[SevenNet-l3i5 (machine-learned potential)] intermetallic MnV3Cr3Ru in Pmmm, No. 47 (remark: doubtful: the cell and its end members may not have kept one structure): ΔH_mix relative to V4Cr3Ru (Pmmm) and Mn4Cr3Ru (Pmmm) = 9.230 meV/atom